formula; symmetry; system; theory; remark; result
Ba5Nb4O15; P-3m1; Hf substituting for Nb (3-fold site), 1 in 4; PBEsol; -; "net spin magnetisation per cell 1.002 μ_B; largest single-site spin moment (m_max) 0.248 μ_B"
CdZn2O3; P21; neutral Zn vacancy (site 1 of 2), 24-atom cell; PBEsol; doubtful: the moment doesn't fit the electron count, so bands are partly filled on this k-mesh; "net spin magnetisation per cell 1.841 μ_B; largest single-site spin moment (m_max) 0.295 μ_B"
GeO4Zr; I41/a, tetragonal; point defect W_Zr, 1 in 4; PBEsol+SOC; doubtful: the moment doesn't fit the electron count, so bands are partly filled on this k-mesh; "net spin magnetisation per cell 1.884 μ_B; largest single-site spin moment (m_max) 1.380 μ_B; magnitude of the largest atomic orbital magnetic moment 0.212 μ_B"
Cl3MnRb; Pm-3m, cubic; neutral point defect V_Cl, 40-atom cell; LDA; doubtful; "net spin magnetisation per cell 0.001 μ_B; largest single-site spin moment (m_max) 4.135 μ_B"
Al6PAs5; P-4m2; neutral As vacancy (site 1 of 3), 48-atom cell; TASK; doubtful; net spin magnetisation per cell 1.042 μ_B
Cd2MgSSe2; Imm2, orthorhombic; point defect As_Se, 1 in 10; PBEsol; doubtful: the moment doesn't fit the electron count, so bands are partly filled on this k-mesh; "net spin magnetisation per cell 0.780 μ_B; largest single-site spin moment (m_max) 0.224 μ_B"
Cd2O5U; C2/c, monoclinic; neutral point defect U_i, 32-atom cell; PBEsol+U; -; "net spin magnetisation per cell 6 μ_B; largest single-site spin moment (m_max) 1.454 μ_B"
BeTe2Zn; Pmc21, orthorhombic; neutral point defect Zn_Te (site 1 of 2), 32-atom cell; r2SCAN; -; net spin magnetisation per cell 2 μ_B
BrCl3Cs2Sn; I4mm, tetragonal; point defect Ga_Sn, 1 in 5; PBEsol; doubtful; "net spin magnetisation per cell 0.105 μ_B; largest single-site spin moment (m_max) 0.032 μ_B"
BrClHNa; Cm, monoclinic; point defect S_Br, 1 in 9; LDA; -; "net spin magnetisation per cell 1 μ_B; largest single-site spin moment (m_max) 0.379 μ_B"
FGdS; P4/nmm, tetragonal; neutral point defect V_F, 24-atom cell; PBEsol+SOC; doubtful; "net spin magnetisation per cell 54.85 μ_B; largest single-site spin moment (m_max) 6.686 μ_B; magnitude of the largest atomic orbital magnetic moment 0.149 μ_B"
F6Li2Pb; R3, rhombohedral; neutral point defect V_F (site 1 of 2), 36-atom cell; r2SCAN+rVV10; -; "net spin magnetisation per cell 1 μ_B; largest single-site spin moment (m_max) 0.170 μ_B"